Computed values

When gaseous ZrHCl3 (name: trichlorohydridozirconium) is calculated with binary-encounter-Bethe (BEB) theory on Hartree-Fock orbitals with an ωB97M-V threshold (remark: not checked against measurements; Hartree-Fock's electronic state may differ from DFT's), the total EI cross section (12 eV) is 0.0507 Å², the total EI cross section (15 eV) is 1.19 Å², the total EI cross section (20 eV) is 4.69 Å², the total EI cross section (30 eV) is 8.99 Å², the total EI cross section (50 eV) is 12.3 Å² and the total EI cross section (70 eV) is 13.0 Å².

When the etch step *MoI3 + *I → MoI4(g) (the Mo is an adatom, and takes I from the terrace) on Mo(110) with a terrace I density of 3.6 per nm² (1.12 nm² cell) is calculated with transition-state theory on rev-vdW-DF2//r²SCAN+rVV10 (remark: not checked against measurements; the products lie above the transition state), the log10 of the rate constant of the barrier-crossing step at 25 °C, with k in s⁻¹ is 9.5, the log10 of the rate constant of the barrier-crossing step at 250 °C, with k in s⁻¹ is 10.8 and the log10 of the rate constant of the barrier-crossing step at 600 °C, with k in s⁻¹ is 11.4.